{"compound": "GaZn3Au4Ba2", "space_group": "P-4m2", "system": "biaxial ε∥ = +4.5%, (001) plane", "method": "MACE-MPA-0 (machine-learned potential)", "average volume per atom [A^3/atom]": 24.4}
{"compound": "TmLiSe2", "space_group": "R-3m", "method": "GGA-PBEsol", "ΔHf [eV atom⁻¹]": -1.54}
{"compound": "CN", "space_group": "Pnnm", "system": "8 GPa", "method": "HSE12s", "remark": "doubtful: the k-points may have missed a band edge, or a crossing of bands", "me* [mₑ]": 1.03}
{"compound": "Nb2Ni2Zn3", "space_group": "C2/m", "method": "r²SCAN", "mean Nb-site bond distance (CN = 12) [angstrom]": 2.794}
{"compound": "HgRb2F6", "space_group": "Fm-3m", "system": "under uniaxial strain of +1.6% in the [001] direction, other dimensions fixed", "method": "GGA-PBEsol", "remark": "doubtful: the average over energy may be far from the value at the Fermi level itself, and can even change the other way", "DOS within ~0.2 eV of EF [states/eV per atom]": 0.994}
{"compound": "Ni2GeS4", "space_group": "Fd-3m", "system": "-3% biaxial strain in the (001) plane", "method": "GGA-PBEsol", "remark": "doubtful", "E_strained − E_unstrained [meV/atom]": 4.615}
{"compound": "Tl2SrBaI6", "space_group": "R3", "system": "+1.5% [0001] uniaxial strain", "method": "PBEsol+D3", "remark": "doubtful: it relaxed to a cell whose proportions differ from the given one's by over 8%", "average volume per atom [A^3/atom]": 45.2}
{"compound": "ZrAl2BaO6", "space_group": "R32", "method": "r²SCAN", "remark": "doubtful: two programs disagree under PBEsol", "me* [mₑ]": 1.87}
{"compound": "Ag2NaGeSi", "space_group": "I4mm", "method": "r²SCAN", "DOS within ~0.2 eV of EF [states/eV per atom]": 0.407}
{"compound": "HfZr3S3Se5", "space_group": "Cm", "system": "+3% shear strain between [010] and [100]", "method": "r2SCAN+D3(BJ)", "E_strained − E_unstrained [meV/atom]": 0.790, "shear stress τ [GPa]": 0.352}
{"compound": "PtCuO3", "space_group": "Cmmm", "method": "r²SCAN", "average volume per atom [A^3/atom]": 10.9}
{"compound": "Ta3Nb2CN4", "space_group": "P3m1", "method": "GGA-PBEsol", "average volume per atom [A^3/atom]": 10.8}
{"compound": "FeRe3", "space_group": "P63/mmc", "method": "r²SCAN", "remark": "doubtful", "net spin moment [Bohr magnetons per atom]": 0.43}
{"compound": "Ni2CoFe5", "space_group": "I4/mmm", "system": "+2% equibiaxial strain in (001), other strain components zero", "method": "GGA-PBEsol", "DOS within ~0.2 eV of EF [states/eV per atom]": 0.861, "degree of spin polarisation around EF [%]": -46.32, "maximum local spin moment [μ_B]": 2.614, "avg. in-plane stress (+ = tension) [GPa]": 7.981}
{"compound": "TlC4O2F2", "space_group": "P-1", "system": "-1.5% [010] uniaxial strain", "method": "B3PW91", "computed Eg [eV]": 4.32}
{"compound": "Sn2As2Se5", "space_group": "P-3m1", "method": "MACE-MPA-0+D3(BJ) (machine-learned potential)", "lowest q = 0 optical phonon frequency ν_opt (minus sign if imaginary) [cm-1]": 35.39}
{"compound": "Ga2CuIr2CrV2", "space_group": "P-4m2", "method": "MACE-MPA-0 (machine-learned potential)", "average volume per atom [A^3/atom]": 13.5}
{"compound": "AgNa2F3", "space_group": "P-3m1", "method": "WC", "elastic stiffness coefficient c33 [GPa]": 95.99, "elastic stiffness coefficient c44 [GPa]": 4.20, "Voigt-Reuss-Hill Poisson ratio ν_VRH": 0.411}
{"compound": "MoCo2Pt", "space_group": "P4/mmm", "method": "SevenNet-0 (machine-learned potential)", "G_Hill [GPa]": 60.48, "Young's modulus (Voigt–Reuss–Hill average) [GPa]": 167.1, "elastic stiffness coefficient c11 [GPa]": 301.2, "elastic stiffness coefficient c12 [GPa]": 221.1, "elastic stiffness coefficient c13 [GPa]": 191.5, "elastic stiffness coefficient c33 [GPa]": 305.2}
{"compound": "VW3Se8", "space_group": "P-6m2", "method": "HSE06+D3(BJ)", "maximum local spin moment [μ_B]": 1.262}
{"compound": "Al5Ir2Ti", "space_group": "I4/mmm", "method": "HSE", "ΔHf [eV atom⁻¹]": -0.78}
{"compound": "Al4CoRh2Ru", "space_group": "R-3m", "method": "GAM", "ΔHf [eV atom⁻¹]": -0.84}
{"compound": "CaPt4Ag", "space_group": "F-43m", "method": "HSE", "remark": "doubtful", "DOS within ~0.2 eV of EF [states/eV per atom]": 0.420}
{"compound": "full-Heusler TiFe2Ge", "space_group": "Fm-3m", "method": "HSE", "computed Eg [eV]": 1.78}
{"compound": "Ni3Ru3Co", "space_group": "Imm2", "method": "HISS", "net spin moment [Bohr magnetons per atom]": 0.97}
{"compound": "MgPb5Se3Te3", "space_group": "P3m1", "method": "EV93", "mh* (harmonic average over directions) [mₑ]": 0.168}
{"compound": "pyrochlore Sn2Bi2O7", "system": "under uniaxial strain of +2% in the [110] direction, other dimensions fixed", "method": "r²SCAN", "median optical excitation energy [eV]": 6.377, "E_strained − E_unstrained [meV/atom]": 4.141, "applied uniaxial stress (σ > 0 for tension) [GPa]": 5.259}
{"compound": "Ti3W3CN5", "space_group": "P3m1", "method": "r2SCAN+rVV10", "computed Eg [eV]": 0.00}
{"compound": "InZn7N2", "space_group": "P4/mmm", "method": "MACE-MPA-0 (machine-learned potential)", "remark": "without LO-TO splitting", "maximum zone-center phonon frequency (no LO-TO splitting) [cm-1]": 436}
{"compound": "Pb2O3", "space_group": "P21/c", "method": "HSE", "ΔHf [eV atom⁻¹]": -0.93, "experiment": "formation enthalpy -491.7 kJ/mol (298 K)"}
{"compound": "GaV2C", "space_group": "P63/mmc", "method": "LDA", "DOS within ~0.2 eV of EF [states/eV per atom]": 0.548}
{"compound": "PICl6", "space_group": "P-421m", "method": "TASK", "median optical excitation energy [eV]": 10.38}